Simulation summary

Compound	System	Functional	Remark	Average length of the bonds to antimony [Å]	ECoN(Sb)	Average length of the bonds to zinc [Å]	ECoN(Zn)
α-PbO₂-type TiO₂ supercell of 12 formula units with 4 Ti replaced by Zn and another 8 by Sb	lowest-energy config. found, stress = 0, SG P-1	r2SCAN+rVV10	not checked against measurements; the α-PbO2-type cell's phonons weren't tested	1.989	5.8	2.080	5.8